When CoNiAl12 (space group P-1, no. 2) (-1.2% [001] uniaxial strain) is calculated with PET-OMAD-S (machine-learned potential), the volume is 15.1 Å³/atom.
We ran DFT-r2SCAN on Ti2Co3Mg2 (space group R3m) and found that its volume is 14.9 Å³/atom.
We ran r2SCAN+D3(BJ) on HfTaSnSe6 (space group Cm, no. 8) (under 3 GPa) and found that its volume is 23.0 Å³/atom.
When ordered PbSi0.6Ge0.4 (space group Cm, no. 8) is calculated with r2SCAN+rVV10, the volume is 29.8 Å³/atom.